First-principles data

N12-SX predicts that Cu(Ti) (site 1 of 2) in 6H-TiBaO3 (1 in 6) has a calculated E_gap (HOMO-LUMO) of 0.000 eV, a total spin moment per cell of 1 μ_B and a largest on-site spin moment of 1.045 μ_B.

HSE06 gives Ga(As)⁰ (site 4 of 4) in Ga3B5N4As4 (space group Cm, monoclinic) (32-atom cell, from the pure elements) (remark: doubtful: it includes the strain energy of another functional's geometry) a defect formation enthalpy ΔHf of -0.35 eV.

r2SCAN predicts that Zn(Al)⁰ (site 2 of 3) in Al4ZnAg3Ba2 (space group P-4m2, tetragonal) (40-atom cell) has a density of states within about 0.4 eV of the Fermi energy of 0.583 states/eV per atom.

r2SCAN gives the (010) Sn4AgAuNi2 surface (space group C2/m, monoclinic) (4.1 Å film) an average nearest-neighbor distance of 2.552 angstrom, a film thickness (nucleus to nucleus) of 3.150 angstrom and a shortest nearest-neighbor distance of 2.486 angstrom.

r2SCAN gives P substituting for C (site 1 of 2) in GeSiC (space group Cm) (1 in 12) a density of states within about 0.4 eV of the Fermi energy of 0.119 states/eV per atom.

r2SCAN predicts that SnSiGe4C2 (space group Pm, monoclinic) has a density of 5.741 g/cm^3, an average nearest-neighbor distance of 2.085 angstrom, a unit-cell parameter a of 5.521 angstrom, a cell length b of 2.733 angstrom, a cell parameter along the c axis of 8.848 angstrom and a β angle of the conventional unit cell of 92.12 deg.

GFN1-xTB (tight binding) predicts that a neutral Se-on-S antisite (site 2 of 5) in TaW3S5Se3 (space group P1) (24-atom cell) has a density of states within about 0.4 eV of the Fermi energy of 0.283 states/eV per atom.

SevenNet-l3i5 (machine-learned potential) predicts that Rh5NiPt4Co4 (space group Pm, monoclinic) has an incompressibility of 251 GPa.

EV93 gives the (100) CdPb5S6 surface (space group C2/m, monoclinic) (10.1 Å film) a valence band maximum below the vacuum level of 4.98 eV.

r²SCAN+D3(BJ) predicts that TiHf3Br10I2 (space group Cm, monoclinic) has a largest on-site spin moment of 1.476 μ_B.

PBEsol gives the (010) WTi2 surface (space group P2_1/m, monoclinic) (11.2 Å film) an E_vac − EF of 4.44 eV.

HSE06 predicts that Ba2SO5 (space group C2) has a ΔHf of -1.68 eV atom⁻¹.

r²SCAN+rVV10 gives Fe(Ga) in Ga2In3As3Sb2 (space group F222, orthorhombic) (1 in 6) a total spin moment per cell of 4.982 μ_B and a largest on-site spin moment of 3.564 μ_B.

HSE06 predicts that TaRb3S2Se2 (space group Fmm2, orthorhombic) has a calculated widest gap in the density of states around EF of 3.274 eV and a calculated E_gap (HOMO-LUMO) of 3.274 eV.

BLYP predicts that Ni substituting for Pt in LiLaPtSn (space group F-43m) (1 in 8) (remark: doubtful: it includes the strain energy of another functional's geometry) has an energy of substitution of 1.48 eV.

r²SCAN+rVV10 predicts that the (100) SnMg2SiP4 surface (space group I-4, tetragonal) (5.8 Å film) has an EA of 3.89 eV.